| crystal | symmetry | system | functional | result |
|---|---|---|---|---|
| Zr₅Al₃ | P6₃/mcm | (0001)-oriented surface, a half-occupied layer of Zr termination above Zr₃Al₃ | r²SCAN | change in distance of the outermost Zr atoms from the slab midplane on relaxation -0.01 Å |
| Ba₈Ni₆N₇ | C2/c | (010)-oriented surface, 2 Ba termination above 2 N | r²SCAN | change in distance of the outermost Ba atoms from the slab midplane on relaxation 0.04 Å |
| SnSbSe₃ | P2₁/m | (001)-oriented surface, 2 Se termination above Sb | r²SCAN+rVV10 | change in distance of the outermost Se atoms from the slab midplane on relaxation 0.00 Å |
| barium zirconium oxide (BaZrO₃) | Imma | (001)-oriented surface, a half-occupied layer of O termination above BaZrO | r²SCAN | change in distance of the outermost O atoms from the slab midplane on relaxation -0.42 Å |
| β′-molybdic anhydride | P2₁/c | (010)-oriented surface, 2 O termination above Mo₂O₃ | r²SCAN | change in distance of the outermost O atoms from the slab midplane on relaxation 0.23 Å |
| rhombohedral copper scandium oxide | - | (112̄0)-oriented surface, CuScO₂ termination above CuScO₂ | r²SCAN | change in distance of the outermost Cu atoms from the slab midplane on relaxation -0.17 Å; change in distance of the outermost Sc atoms from the slab midplane on relaxation -0.19 Å; change in distance of the outermost O atoms from the slab midplane on relaxation -0.06 Å |
| antiperovskite Sr₃SnO | - | (100)-oriented surface, a half-occupied layer of Sr₂O termination above SrSn | r²SCAN+rVV10 | change in distance of the outermost Sr atoms from the slab midplane on relaxation -0.19 Å; change in distance of the outermost O atoms from the slab midplane on relaxation -0.20 Å |
| La₂Au | Pnma | (001)-oriented surface, La termination above LaAu | r²SCAN | change in distance of the outermost La atoms from the slab midplane on relaxation -0.08 Å |
| Ta₂S | Pbcm | (100)-oriented surface, 2 S termination above Ta | r²SCAN | change in distance of the outermost S atoms from the slab midplane on relaxation 0.11 Å |
| Ca₂ScRh₄As₃ | P4̄m2 | (112)-oriented surface, As termination above Rh | r²SCAN | change in distance of the outermost As atoms from the slab midplane on relaxation 0.02 Å |
| BaCuScSeS₂ | Cmcm | (011)-oriented surface, Cu termination above SeS | r²SCAN | change in distance of the outermost Cu atoms from the slab midplane on relaxation -0.34 Å |
| Cs₃AlP₂ | P2₁/c | (101̄)-oriented surface, Cs termination above Cs and 2 Cs | r²SCAN+rVV10 | change in distance of the outermost Cs atoms from the slab midplane on relaxation -0.07 Å |
| CuSbS₃ | R3̄ | (112̄0)-oriented surface, S termination above 2 S and Cu₂Sb₂ | r²SCAN+rVV10 | change in distance of the outermost S atoms from the slab midplane on relaxation 0.00 Å |
| Cu₆Ge | R3̄m | (0001)-oriented surface, a half-occupied layer of Ge termination above Cu | r²SCAN | change in distance of the outermost Ge atoms from the slab midplane on relaxation -0.25 Å |
| Ba2CaReO6 | P-1 | (111) surface, ending in half a plane of Ca over Ba | r²SCAN | change in distance of the outermost Ca atoms from the slab midplane on relaxation -0.14 Å |
| ThNi₂Si₂ | I4/mmm | (101)-oriented surface, a half-occupied layer of Th termination above Ni | r²SCAN | change in distance of the outermost Th atoms from the slab midplane on relaxation -0.26 Å |